Computed values

Q: What does DD-RSH-CAM give for Na on Pb's site in PbZrO3 (Pbam) (on the 4h site with 8 O neighbours at a mean 2.73 Å) (remark: this charge state isn't settled)?
A: The distance from the Na atom to its nearest neighbour, O (charge +3) is 2.47 Å, the displacement of the Na atom from the lattice site (charge +3) is 0.17 Å, the distance from the Na atom to its nearest neighbour, O (charge -1) is 2.44 Å and the displacement of the Na atom from the lattice site (charge -1) is 0.10 Å.